| compound | space group | system | functional | remark | result |
|---|---|---|---|---|---|
| tin(IV) sulfide | - | sheet, parallel-stacked bilayer, S on top of S | PBE+D3(BJ) | - | CBM depth below vacuum 5.2 eV |
| BiSbSe₃ | - | sheet, bilayer, 180° twist, Se on top of Se | PBE+D3(BJ) | doubtful | CBM depth below vacuum 5.0 eV |
| monoclinic Mg₄S₂SeTe | Pm | - | PET-MAD-S 1.6 (machine-learned potential) | - | bulk modulus 49 GPa |
| orthorhombic ordered TaSi₀.₇₅Ge₀.₂₅ | Pmmm | - | PBEsol | - | cell volume per atom 16 Å³ per atom |